Simulation summary

magnesium beryllium phosphide MgBe8P6 (space group P21/m); HSE06 hybrid DFT; computed least direct gap 1.51 eV
BaNi3Se4 (space group P-1); r2SCAN meta-GGA; computed least direct gap 0.32 eV